Within RPBE//r2SCAN+rVV10, an originally pristine wurtzite-type ZnO(10-10) surface carrying 6.0 H adatoms per nm² (in-plane supercell area: 1.34 nm2) is found to have a shift of the vacuum level from the unmodified surface, relative to the potential deep in the slab of -0.28 eV.

a restructured, hydroxylated h-La2O3(0001) surface bearing OH, after uptake of 5.0 HCl molecules per nm² (in-plane supercell area: 1.20 nm2) was studied in r2SCAN+rVV10 (remark: a rebuilt layer, which a real surface needn't reach), where its vacuum-referenced VBM of the slab's upper half equals -7.80 eV and its conduction band minimum of the slab's upper half relative to vacuum equals -3.44 eV.

SiF3I adsorbed on Si-terminated IrSi(011) (axes b < a < c) was studied in rev-vdW-DF2 (remark: this method missed its lab check on binding energies), where its harmonic-oscillator adsorption free energy at 10 Pa, 200 °C equals 0.80 eV, its harmonic-oscillator adsorption free energy at 10 Pa, 300 °C equals 1.04 eV and its harmonic-oscillator adsorption free energy at 10 Pa, 400 °C equals 1.28 eV.

Within ωB97X-D3(BJ), gaseous GeH3(iPr)⁺ (doublet, cation of: isopropylgermane) is found to have a r(Ge-H) (center to ligand) of 1.522 Å, a r(Ge-C) (center to ligand) of 2.250 Å, a smallest angle between Ge–C and Ge–H bonds at the same Ge atom of 99 degrees, a maximum bond angle θ(C-Ge-H) of 100 degrees and a H-Ge-H bond angle of 117 degrees.